First-principles data

Compound  Theory  Remark  Result
W(110) on MgGa2O4(001) (spinel structure)  r2SCAN+rVV10 with HSE06 band edges  -  electron barrier height 1.09 eV
CaCd2Sb2(0001) covered by YAg(110)  r2SCAN+rVV10  -  shortest interatomic distance across the interface 2.67 angstrom; dipole-induced potential shift at the interface -0.49 eV
Si(110) with an Al overlayer  r2SCAN meta-GGA  -  areal energy density of the interface 1.05 J/m²
a-Si0.8Hf0.2O2/1L-WSe2  r2SCAN with hybrid band edges  a learned potential made the glass; this method failed its lab check  conduction band offset (Si0.8Hf0.2O2 relative to WSe2) 2.256 eV; valence band offset (hole barrier) 4.937 eV
corundum-structured Al2O3(0001) with a Ru(0001) overlayer  r2SCAN+rVV10  this method failed a lab check: a work of adhesion's change between two substrates  reversible work per unit area to separate the interface into two free surfaces 1.29 J/m²; work of adhesion (lesser of the work of separation and twice the metal surface energy) 1.29 J/m²; wetting angle θ 127 °
CuInS2(110) covered by Pt(110)  r2SCAN+rVV10  this method failed a lab check: work of separation  work per unit area to separate the interface into two free surfaces 2.35 J/m²
Lu2SiO5(11-1) covered by Pd(100)  r2SCAN+rVV10  -  shortest interatomic distance across the interface 2.07 angstrom; dipole-induced potential shift at the interface 1.18 eV
K2MgH4(001) with a SnF4(001) overlayer  r2SCAN+rVV10 with HSE06 band edges  -  valence band step from K2MgH4 to SnF4 -5.13 eV; conduction band step from K2MgH4 to SnF4 -4.19 eV